{"compound": "Co2GeSi(100)", "space_group": "No. 4", "system": "t_film = 13.4 Å", "method": "DFT (LDA)", "vacuum work function [eV]": 4.81}
{"compound": "Au2Cu(0001)", "space_group": "No. 164", "system": "t_film = 13.4 Å", "method": "DFT-PBE", "vacuum work function [eV]": 4.83}